DFT results

LDA gives a (001) slab of VPd in P4/nmm (17.8 Å slab) an average DOS within approximately ±0.2 eV of the Fermi level of 1.281 states/eV per atom. r2SCAN gives a germanium-on-aluminum substitution (GeAl) (site 1 of 3) in WAl5 in P6322 (1-in-40 replacement) an energy of substitution of 1.05 eV.